* As$_2$Se$_2$S (C2/m, no. 12): rev-vdW-DF2 chain–chain binding energy E$_{bind}$ 394 meV/Å, ΔE (isolated chain − lowest-energy solid) 445 meV/Å
* zirconium(IV) chloride (P2/c, no. 13): optB86b-vdW chain–chain binding energy E$_{bind}$ 174 meV/Å, ΔE (isolated chain − lowest-energy solid) 174 meV/Å
* ZrVCl$_6$ (P$\bar{3}$1m, no. 162): r2SCAN+D4 chain–chain binding energy E$_{bind}$ 85 meV/Å, ΔE (isolated chain − lowest-energy solid) 132 meV/Å
* germanium(IV) sulfide (Ibam, no. 72): rev-vdW-DF2 chain–chain binding energy E$_{bind}$ 112 meV/Å, ΔE (isolated chain − lowest-energy solid) 153.2 meV/Å
* Sb2TeS2 (C2/m): rev-vdW-DF2 chain–chain binding energy E$_{bind}$ 447 meV/Å, ΔE (isolated chain − lowest-energy solid) 542 meV/Å
* As$_2$TeS$_2$ (C2/m, no. 12): rev-vdW-DF2 chain–chain binding energy E$_{bind}$ 385 meV/Å, ΔE (isolated chain − lowest-energy solid) 433 meV/Å